Computed values

substitutional Cl at one S site next to a vacant S site in the same S plane of freestanding single-layer 2H-MoS2 by HSE06 (remark: such values missed their lab check) => transition level above valence band (+1/0) 0.79 eV, transition level below conduction band (+1/0) 1.43 eV, transition level relative to the vacuum level (+1/0) -5.58 eV, transition level above valence band (0/-1) 1.92 eV, transition level below conduction band (0/-1) 0.30 eV, transition level relative to the vacuum level (0/-1) -4.46 eV